DFT-PBEsol gives La<sub>5</sub>YAl<sub>2</sub>C<sub>2</sub> [I4/mmm] a compression modulus of 63 GPa.